Simulation summary

Formula & Space group & Case & Theory & Result \\
\hline
NaLiTaNbO$_6$ & R3 & ε = +1% along [1$\bar{1}$00], all other strain components zero & PBE & mean nearest-neighbor separation 1.982 Å; shortest O–neighbor distance in the first coordination shell 1.898 Å; largest O–ligand distance in the first coordination shell 2.350 Å \\
Ag$_2$PdO$_2$ & Immm & +1.5% [010]/[001] shear strain & PBEsol & mean nearest-neighbor separation 2.126 Å; shortest Ag–neighbor distance in the first coordination shell 2.248 Å; largest Ag–ligand distance in the first coordination shell 2.252 Å \\
TiSiO4 & C2 & +2% biaxial strain in the (001) plane, other dimensions held & PBEsol & mean nearest-neighbor separation 1.684 Å; shortest O–neighbor distance in the first coordination shell 1.627 Å; largest O–ligand distance in the first coordination shell 1.825 Å \\
NbRu & Pm-3m & on the lattice of ZrRu & PBEsol & mean nearest-neighbor separation 2.796 Å; mean distance between the niobium site and the 8 closest atoms 2.796 Å \\